Simulation summary

At the DFT (PBEsol) level, MnP-type WP(100) surface (film 8.5 angstroms in thickness) shows a surface energy σ of 2.5 J m⁻². According to DFT (PBEsol), B1 AlN(110) surface (film 11.5 angstroms in thickness) has a surface energy σ of 3.4 J m⁻². At the PET-OMat-S (machine-learned potential) level, CuAu-type NaBi(110) surface (film 9.6 angstroms in thickness) shows a surface energy σ of 0.2 J m⁻². At the PET-OMat-S (machine-learned potential) level, trigonal CuNiTe2(10-10) surface (P-3m1, No. 164) (film 10.8 angstroms in thickness) shows a surface energy σ of 0.4 J m⁻². According to MACE-MPA-0 (machine-learned potential), orthorhombic FePd3(110) surface (Pmmm, No. 47) (film 8.9 angstroms in thickness) has a surface energy σ of 1.4 J m⁻². According to DFT (PBE), trigonal ScInAlN3(11-20) surface (P3m1, No. 156) (film 6.3 angstroms in thickness) has a surface energy σ of 1.8 J m⁻². According to PET-OMAD-S (machine-learned potential), CrB-type YSi(100) surface (film 8.6 angstroms in thickness) has a surface energy σ of 1.5 J m⁻². At the DFT (PBE) level, the (110) surface of NbNiSi (F-43m) (4.0 Å film) shows a surface energy σ of 2.0 J m⁻².